According to PBEsol+DMFT, Ti₃Pt₂NiGa₃ (P6̄2m) has a largest persistent d-electron local moment in the paramagnet of 0.262 μB, a largest equal-time local magnetic moment of any d shell of 1.619 μB and a mass enhancement m*/m of 1.313.